First-principles data

When a surface Zr atom (bonded to 6 O, and to F of the adsorbate; 1.5 Å below the adsorbate-free surface's top heavy atom) beside reacted XeF2 (split into Xe (with no bond to the surface) and 2 × F (on Zr)) on hydroxylated monoclinic ZrO2(-111), with 4.5 bridging OH per nm² (coverage 0.75 per nm²) is calculated with r2SCAN+rVV10 (remark: other products may be lower), the shortest Zr–O bond length is 2.08 angstrom, the maximum Zr–O bond length is 2.35 angstrom and the distance from surface Zr to the bonded F atom of the adsorbate is 2.00 angstrom.